compound	case	method	remark	¹⁷O C_Q [MHz]
amorphous form of InGaZnO4	O atom (bonded to 1 In, 1 Ga and 2 Zn; to 2 In and 2 Zn without the defect; 1.90 Å from the defect) at an O vacancy (charge 0; the missing O was bonded to 2 In, 1 Ga and 1 Zn; nearest metals In at 1.9 Å, Zn at 2.0 Å, Ga at 2.0 Å, In at 2.1 Å and Zn at 3.3 Å)	LAK on r2SCAN geometries	such values missed their lab check; a learned potential made the glass	2.84